Calculated properties

Compound  Case  Theory  Remark  Electrostatic potential step at s = 2.14 Å (vacuum above minus below) [V]
Ga2S3 (monolayer, structure type α-In2Se3)  at +2% biaxial strain, uniform polarization reversal at fixed lattice, starting with the fourfold metal below and sixfold above, s is the path length over all atoms  r²SCAN+rVV10  not checked against measurements  0.00